1. orthorhombic Ti3Fe5RuSi3 in No. 44: r²SCAN+rVV10 hole effective mass (harmonic mean over directions) 0.434 m_e, enthalpy of mixing ΔH_mix from the Fm-3m end members TiFe2Si and TiRu2Si 22.20 meV per atom
2. CaRhSiN in P4/nmm: PBEsol (remark: without LO-TO splitting) highest optical phonon frequency at Γ 970 cm⁻¹
3. InGa2Al2N5 in I4mm: r²SCAN+SOC average electron effective mass 0.56 m_e
4. Mg4CuZn in I422, (100) surface, 9.8 Å film: r²SCAN+D3(BJ) vacuum work function 3.60 eV
5. orthorhombic KGaH2 in No. 63, (001) surface plane, 9.0 Å thick: r2SCAN CBM depth below vacuum 2.28 eV
6. hexagonal Y3Ir2RhZn3 in No. 189: HSE06 N(E) within ~0.4 eV of EF 0.386 states/eV per atom
7. Cr23C6 in Fm-3m: TM N(E) within ~0.4 eV of EF 0.837 states/eV per atom
8. Ga2Mg3Bi3 in Fmmm: PET-MAD-S 1.6 (machine-learned potential) (remark: doubtful: the cell and its end members may not have kept one structure) enthalpy of mixing ΔH_mix from the Pm-3m end members GaBi3 and GaMg3 -56.58 meV per atom
9. Nb3VCu8 in C2/m: PET-OMat-S (machine-learned potential) VRH shear modulus G 38.20 GPa, VRH Young's modulus 105.9 GPa, maximum zone-centre vibrational frequency of the computational cell 242.7 cm⁻¹, enthalpy of mixing ΔH_mix from the Immm end members NbCu2 and VCu2 -0.693 meV per atom, ν (Hill average) 0.386, polycrystalline longitudinal elastic wave velocity vl 4.914 km s⁻¹
10. monoclinic RbCrSnSe4 in No. 6: HSE06 theoretical largest gap near EF 0.705 eV, theoretical energy separation between the highest filled and lowest empty states 0.705 eV, maximum site-projected spin moment 3.169 Bohr magnetons
11. trigonal Hf3RhCu2Al3 in No. 157, Zn atom occupying an Al lattice site (ZnAl), 1 of 9 replaced: PET-OMat-S (machine-learned potential) energy of substitution 0.70 eV
12. tetragonal ScHf3Ir12 in No. 123, neutral He interstitial (He_i), 32-site supercell: r2SCAN N(E) within ~0.4 eV of EF 0.700 states/eV per atom
13. monoclinic ferrous niobate in No. 12, (001) surface plane, 11.9 Å thick: HSE06 total magnetic moment per atom 0.44 μ_B/atom
14. monoclinic Ga5PAs2Sb2 in No. 8: HISS theoretical minimum direct band gap 1.275 eV
15. Ti2NiAl3 in P63/mmc: r2SCAN N(E) within ~0.4 eV of EF 0.547 states/eV per atom, electron spin polarization in an energy window around EF -22.78 %, maximum site-projected spin moment 1.024 Bohr magnetons
16. MnFe3Ni4 in P2/m, neutral Mn-on-Ni antisite (next to 8 Fe and 4 Ni), 32-atom cell: r2SCAN avg. 1NN radial relaxation around the defect (+ outward, − inward) 0.047 Å, max. displacement of host atoms 0.084 Å
17. rhombohedral PtAgF6 in No. 148: rev-vdW-DF2 N(E) within ~0.4 eV of EF 0.726 states/eV per atom
18. rhombohedral CdZn3Se2Te2 in No. 160: PET-OMat-S (machine-learned potential) second-order elastic constant C44 17.28 GPa, ν (Hill average) 0.302, polycrystalline longitudinal elastic wave velocity vl 3.660 km s⁻¹, aggregate shear-wave velocity VS 1.948 km s⁻¹, Debye temperature from elastic constants 213.1 K
19. tetragonal Sr2Rh3PdGe4 in No. 115, neutral H interstitial (H_i), 30-site supercell: PBEsol N(E) within ~0.4 eV of EF 0.586 states/eV per atom
20. monoclinic MgCd2HgTe4 in No. 6, neutral native Mg interstitial (Mg_i), 32-atom cell, μi = μi(pure element): PBEsol+D3(BJ) (remark: doubtful: it includes the strain energy of another functional's geometry) ΔEf -0.75 eV
21. tetragonal Ru4Pt3 in No. 139, (110) surface plane, 3.8 Å thick: r2SCAN theoretical band-gap energy 0.00 eV
22. orthorhombic RuSbP in No. 31, (010) surface plane, 11.1 Å thick: r2SCAN (remark: doubtful: it includes the strain energy of another functional's geometry) surface energy σ 1.73 J/m^2
23. Fe2CoPd3 in P4/mmm, (101) surface, 10.3 Å film: r2SCAN theoretical band-gap energy 0.00 eV
24. orthorhombic VFe2Sn2Pb in No. 65: PBEsol total magnetic moment per atom 0.76 μ_B/atom